At the r2SCAN level, the (113) twin boundary in C54 TiSi$_2$ (in the a<b<c setting) shows a nearest-neighbour Si–Si spacing (minimum) of 2.27 angstrom, a minimum Si-Ti distance of 2.44 angstrom and a nearest-neighbour Ti–Ti spacing (minimum) of 3.12 angstrom.
At the r2SCAN level, the Σ3 (110)/(114)[1-10] asymmetric tilt grain boundary in diamond-cubic Si (remark: may depend on the cell's size) shows a closest Si-Si contact distance of 2.30 angstrom.
According to r2SCAN, the symmetric tilt grain boundary on the (1 1 12) plane about the [1-10] axis in WSi$_2$ (C11b structure) has a closest Si-Si contact distance of 2.26 angstrom, a shortest Si-W distance of 2.35 angstrom and a closest W-W contact distance of 3.08 angstrom.